We ran r²SCAN on the AgCl$_5$Na$_4$ (11$\bar{2}$0) surface (No. 166) (4.0 Å film) and found that its ionization energy is 5.78 eV.

We ran MACE-MPA-0 (machine-learned potential) on MoV$_{10}$ (No. 12) and found that its volume is 13.5 Å³/atom.

We ran r²SCAN on a neutral O interstitial in Rh2CuAgAl8 (P-1) (24-atom cell, from the pure elements) and found that its formation energy is -3.03 eV.

We ran SevenNet-0 (machine-learned potential) on BaS$_3$Sc$_2$ (No. 164) and found that its elastic constant C44 is 38.68 GPa, its Poisson's ratio (Hill average) is 0.303, its longitudinal speed of sound in a polycrystal is 5.143 km/s, its transverse speed of sound in a polycrystal is 2.736 km/s and its elastic Debye temperature is 324.0 K.